Ag1 Ga4 In1 S2 Se4 Te2 in #3
functional: B3LYP
remark: doubtful: it includes the strain energy of another functional's geometry
energy of mixing from AgInGa4S4Se4 and AgInGa4Te4Se4 in the P-42m structure: -1.38 meV/atom